When a missing O atom next to Ga-site Al in ZnGaInO$_4$ [P2/m, No. 10] (Ga and Zn ordered in rows, charge +2, C1 symmetry, local vibrational mode: the 2nd highest of 4) is calculated with PBEsol at r2SCAN's lattice (remark: its lab check passed, but had no case like this; the structure may be metastable in r2SCAN), the ω$_{harm}$ is 763 1/cm.

We ran ωB97M(2)//PBE0-D3(BJ) on the gas-phase reaction Al(OMe)3 + NH3 → Al(NH2)(OMe)2 + MeOH (remark: not checked against measurements) and found that its reaction enthalpy at 298 K is 42.5 kJ/mol.